Simulation summary

At the r2SCAN+SOC level, Ag₅Pt (P6̄2m) shows a calculated band gap of 0.00 eV.
According to hybrid DFT (HSE06), the (010) surface of Sr2InNbO6 (P21/c) (5.8 Å film) has a calculated band gap of 4.22 eV.
At the DFT (r2SCAN) level, the (100) surface of Al3B2As5 (I-4m2) (5.6 Å film) shows a calculated band gap of 0.00 eV.
According to AM05, Li2PbSnS2Se2 (P2) has a calculated band gap of 1.61 eV.
At the hybrid DFT (HSE06) level, a (001) film of CrRh2 (about 11 Å thick, with V for the outermost Cr) shows a calculated band gap of 0.00 eV.
According to DFT-PBEsol, Hf₃N₆Sc₂Y(010) surface (C2/m) (14.4 Å thin film) has a calculated band gap of 0.00 eV.
At the HISS level, N₅Ti₆ (C2/m) shows a calculated band gap of 0.00 eV.
At the DFT (r2SCAN) level, AgCoF₄(010) surface (Cmmm) (14.5 Å thin film) (remark: not the ground state) shows a calculated band gap of 0.36 eV.
At the HISS level, AuCoNa₂O₄(010) surface (Amm2) (3.6 Å thin film) (remark: not the ground state) shows a calculated band gap of 4.40 eV.
At the hybrid DFT (HSE06) level, In₄O₉Y₂ (Cm) shows a calculated band gap of 3.05 eV.
At the BEEF-vdW level, As₂CuDy(100) surface (P4/nmm) (3.9 Å thin film) shows a calculated band gap of 0.00 eV.
According to hybrid DFT (HSE06), Ca₂HgSn(110) surface (Fm3̄m) (8.0 Å thin film) has a calculated band gap of 0.00 eV.
At the HISS level, the (100) surface of MgLaPd2Al (P4/nmm) (10.7 Å film) shows a calculated band gap of 0.00 eV.
According to BLYP, PoZr(101̄0) surface (P6₃/mmc) (13.0 Å thin film) has a calculated band gap of 0.00 eV.
According to hybrid DFT (HSE06), CoO₃Rb₂ (Cmce) (remark: not the ground state; doubtful) has a calculated band gap of 1.92 eV.
According to DFT (r2SCAN), Rh₅Sn(010) surface (C2/m) (5.8 Å thin film) has a calculated band gap of 0.00 eV.
According to r2SCAN+SOC, C₂Hf₂N₃Nb₃(100) surface (C2/m) (18.4 Å thin film) has a calculated band gap of 0.00 eV.
According to SG4, Al₃Sc₃Si₂Zn(101̄0) surface (P6̄2m) (17.4 Å thin film) has a calculated band gap of 0.00 eV.
At the hybrid DFT (HSE06) level, TeTi₅ (Cmmm) shows a calculated band gap of 0.00 eV.
At the hybrid DFT (HSE06) level, Cu₂YZn (Pnma) shows a calculated band gap of 0.00 eV.
According to DFT (r2SCAN), IrPtZnZr(100) surface (I4̄m2) (8.2 Å thin film) has a calculated band gap of 0.00 eV.
At the hybrid DFT (HSE06) level, AgAuCl₆Fr₂ (I4/mmm) shows a calculated band gap of 1.92 eV.
According to hybrid DFT (HSE06), TiRu5Si4 (P4/mmm) has a calculated band gap of 0.00 eV.
According to hybrid DFT (HSE06), Ba₆N₆OOs₂ (R3̄) has a calculated band gap of 0.00 eV.
According to hybrid DFT (HSE06), Al₃Ca₂Rh (P6₃/mmc) has a calculated band gap of 0.00 eV.
At the r2SCAN+rVV10 level, LaCuRuGe2 (F222) shows a calculated band gap of 0.00 eV.
At the r2SCAN+rVV10 level, O₃PTl (P2₁/c) shows a calculated band gap of 4.16 eV.
At the DFT (LDA) level, Ag₂LiS₃SeV (Cm) shows a calculated band gap of 0.55 eV.
According to hybrid DFT (HSE06), Pt₂Ta(001) surface (Pnma) (12.8 Å thin film) has a calculated band gap of 0.00 eV.
According to HISS+SOC, a (110) surface slab of Al₂AsP (t ≈ 8 Å, outermost As atoms replaced with Sb) has a calculated band gap of 1.91 eV.
At the HISS level, BiTaTi₂(110) surface (P4/mmm) (7.4 Å thin film) shows a calculated band gap of 0.00 eV.
At the r2SCAN+rVV10 level, Al₅Cu₂Ru₃ (P2/m) shows a calculated band gap of 0.00 eV.